We ran LAK on r2SCAN geometries on a Zn atom (bonded to 4 O; 2.38 Å from the defect) at an O vacancy holding two H (charge +2; as one H on metal and a hydroxyl; the missing O was bonded to 1 In and 2 Ga; nearest metals Ga at 1.7 Å, In at 2.2 Å, Ga at 2.5 Å, Zn at 3.0 Å and Ga at 3.5 Å) in a-InGaZnO4 at a low density of 5.53 g/cm³ (remark: such values missed their lab check; a learned potential made the glass) and found that its ⁶⁷Zn C_Q is 30.2 MHz.